DFT results

DFT-HSE06 predicts that carbon replacing aluminum neighboring nitrogen replacing oxygen (C_Al–N_O) in sapphire (Al2O3) (remark: C_Al–N_O(-4) has rearranged away from the named sites; C_Al–N_O(-4) may not be converged; the host may rearrange around C_Al–N_O(-4)) has a trap level E_t − E_v (-3/-4) of 7.30 eV and a trap depth E_c − E_t (-3/-4) of 0.80 eV. r²SCAN with HSE06 band edges gives silicon replacing nitrogen (Si_N) in ZnCN2 [I-42d] (remark: further charges may be stable) a trap level E_t − E_v (+3/+1) of 1.46 eV, a trap depth E_c − E_t (+3/+1) of 3.44 eV, an acceptor ionization energy (0/-1) of 2.96 eV and a trap depth E_c − E_t (0/-1) of 1.94 eV. DFT-HSE06 predicts that phosphorus replacing selenium (P_Se) in BaAsSe3 [P21/c] (Wyckoff position 4e at (0.36, 0.5, 0.27)) has a trap level E_t − E_v (+1/0) of 0.44 eV, a donor ionization energy (+1/0) of 1.98 eV, an acceptor ionization energy (0/-1) of 1.19 eV and a trap depth E_c − E_t (0/-1) of 1.23 eV. r²SCAN+rVV10 with HSE06 band edges gives sulfur replacing oxygen (S_O) in orthorhombic PbO (remark: further charges may be stable) a trap level E_t − E_v (+4/+2) of 0.45 eV, a trap depth E_c − E_t (+4/+2) of 2.51 eV, a trap level E_t − E_v (+2/0) of 0.88 eV and a trap depth E_c − E_t (+2/0) of 2.08 eV. r²SCAN with HSE06 band edges predicts that Hf vacancy in HfTiO4 [I-4m2] (remark: further charges may be stable; By its imaginary polar vibration the perfect crystal would distort at 0 K, and these numbers are for the undistorted form) has a trap level E_t − E_v (+2/+1) of 0.81 eV, a trap depth E_c − E_t (+2/+1) of 2.95 eV, a trap level E_t − E_v (+1/-4) of 1.17 eV and a trap depth E_c − E_t (+1/-4) of 2.60 eV. r²SCAN with HSE06 band edges predicts that erbium replacing calcium (Er_Ca) in CaZn3O4 [Cm] (remark: 4f levels left out) has a trap level E_t − E_v (+1/0) of 2.98 eV and a donor ionization energy (+1/0) of 0.04 eV. DFT-HSE06 gives hydrogen at an interstitial site (H_i) in NASICON-type NaHf2(AsO4)3 a trap level E_t − E_v (+1/-1) of 3.75 eV and a trap depth E_c − E_t (+1/-1) of 2.45 eV. r²SCAN+rVV10 with HSE06 band edges predicts that Ca on Ag's site in CaAgBi [P63mc] has a trap level E_t − E_v (+1/0) of 0.12 eV and a donor ionization energy (+1/0) of 0.00 eV.